Calculated properties

Crystal & Symmetry & Method & Result & experiment \\
\hline
WSI & F-43m & TASK & TASK-calculated energy separation between the lowest direct gap and the fundamental gap 0.09 eV & - \\
Ti8CO4 & P-4m2 & r²SCAN+rVV10 & volume 11.4 Å^3/atom & - \\
CuCo3O4 & Cmce & r²SCAN+U & volume 9.7 Å^3/atom & - \\
SrCa$_2$(O$_2$)$_3$ & C2 & r²SCAN & ε$_∞$ 3.11; lowest optic-mode frequency ω$_{opt}$,min 89 cm⁻¹; wavenumber of the highest vibrational mode at the Brillouin zone center with TO–LO splitting 897 cm⁻¹; polar coupling factor 1/ε(∞) − 1/ε(0) 0.201 & - \\
Ga3Al2P3S3 & Pmm2 & r²SCAN & largest principal effective mass of holes 27.19 m_e; energy separation between the highest and second-highest valence bands at the VBM k-point 0.14 eV; smallest vertical energy difference between the electron band and the next band near the CB edge 0.17 eV; minimum energy spacing between the highest and second-highest valence bands near the band edge 0.04 eV; energy of the lowest opposite-spin conduction state above the conduction band minimum 0.00 eV; energy separation between the VBM and the opposite-spin valence band edge 0.00 eV & - \\
WB$_2$Se$_3$S & P3m1 & PBEsol, with the gap widened to HSE06's & high-frequency dielectric constant with the band gap corrected to the HSE06 value 8.9; static relative permittivity ε$_r$ with the bandgap opened to match HSE06 9.2 & - \\
H$_3$AsO$_3$ & R-3 & r²SCAN+rVV10 & lattice energy U$_L$ 122.5 kJ mol⁻¹ & - \\
LiMgHg2 & P4/mmm & r²SCAN & formation enthalpy -0.31 eV per atom & - \\
NaOCN & R3m & r²SCAN & crystallographic density D$_x$ 1.94 g cm⁻³; decomposition energy (negative if stable) 22 meV atom⁻¹; cohesive energy 5.12 eV per atom & density = 1.937 g/cm³ (F5_1 type) \\
YB$_2$C & P4$_2$/mbc & r²SCAN+rVV10 & volume 10.7 Å^3/atom & - \\
BeIn$_2$Te$_4$ & I-42m & HSE & calculated direct band gap 1.54 eV & - \\
Cs$_4$ZrTe$_3$Se & R3c & r²SCAN+rVV10 & formation enthalpy -1.37 eV per atom & - \\